Computed values

At the RPBE ΔSCF on r2SCAN+rVV10 geometries level, a surface Ir atom (bonded to 9 Ir, and to N of the adsorbate; 1.1 Å below the adsorbate-free surface's top heavy atom) beside intact adsorbed SiH3(NMe2) on 0.25 ML O(fcc)/Ir(111)-(2×2) (adsorption density 0.98 nm⁻²) (remark: its lab check passed, but had no case like this; at best metastable, as a reacted form is lower) shows a BE(Ir 4f7/2) relative to the Fermi edge with single-line experimental calibration of 60.39 eV and an Ir 4f7/2 chemical shift referenced to the substrate's own Ir 4f7/2 line of -0.42 eV.